Q: What does DFT-r2SCAN give for Ru5OsAl7 (space group I4mm, No. 107)?
A: The net transport spin polarization along the majority-spin direction is 0.00 %, the ħω_p (minimum over directions) is 2.81 eV, the ħω_p (largest principal component) is 6.57 eV, the ρλ figure of merit is 9.5 10⁻¹⁶ Ω m², the ρλ figure of merit along the optimum axis is 6.9 10⁻¹⁶ Ω m² and the ρ × λ (worst-case axis) is 37.5 10⁻¹⁶ Ω m².

Q: What does DFT-r2SCAN give for Ta4Co8Ga3Al (space group Pm-3m, No. 221)?
A: The net transport spin polarization along the majority-spin direction is 100 %, the ħω_p (minimum over directions) is 3.20 eV, the ħω_p (largest principal component) is 3.20 eV, the ρλ figure of merit is 25.6 10⁻¹⁶ Ω m², the ρλ figure of merit along the optimum axis is 25.6 10⁻¹⁶ Ω m² and the ρ × λ (worst-case axis) is 25.6 10⁻¹⁶ Ω m².

Q: What does DFT-r2SCAN give for MnP-type NiSi?
A: The net transport spin polarization along the majority-spin direction is 0.00 %, the ħω_p (minimum over directions) is 5.06 eV, the ħω_p (largest principal component) is 5.71 eV, the ρλ figure of merit is 12.9 10⁻¹⁶ Ω m², the ρλ figure of merit along the optimum axis is 10.9 10⁻¹⁶ Ω m² and the ρ × λ (worst-case axis) is 15.2 10⁻¹⁶ Ω m².

Task: estimate the DFT-r2SCAN result for B2 CoAl (space group Pm-3m, No. 221).
Answer: net transport spin polarization along the majority-spin direction 0.00 %, ħω_p (minimum over directions) 4.28 eV, ħω_p (largest principal component) 4.28 eV, ρλ figure of merit 19.5 10⁻¹⁶ Ω m², ρλ figure of merit along the optimum axis 19.5 10⁻¹⁶ Ω m² and ρ × λ (worst-case axis) 19.5 10⁻¹⁶ Ω m²